First-principles data

Formula	Space group	Functional	Compression modulus [GPa]	experiment
strontium hafnium oxide Sr3Hf2O7	Pbcn, #60	r²SCAN+rVV10	146	-
MoNb4In3Bi8O28	P1, #1	DFT-r2SCAN	89	-
GdFeO3-type TiYO3	-	DFT-r2SCAN	194	bulk modulus 163 GPa (GdFeO3-type perovskite, isothermal, from high-pressure compression)
Zr15TiSi16	Cm	DFT-r2SCAN	149	-
calcium yttrium telluride Ca2Y3Te6	C2/m, #12	r²SCAN+rVV10	42	-
rutile MnO2	-	r²SCAN+U	250	bulk modulus 260 GPa (pyrolusite, isothermal)
scandium selenide Sc2Se3	Fddd, #70	DFT-r2SCAN	52	-
Na2Zn2S3	P21/c	r²SCAN+rVV10	42	-
zirconium tantalum selenide Zr3TaSe8	P-3m1, #164	r²SCAN+D4	33	-
NiSeO3	Pnma, #62	r²SCAN+U	115	-
Sc-Zr-Sn compound ScZr2Sn	P4/mmm, #123	DFT-r2SCAN	86	-
In2CdSeS3	Imm2, #44	DFT-r2SCAN	69	-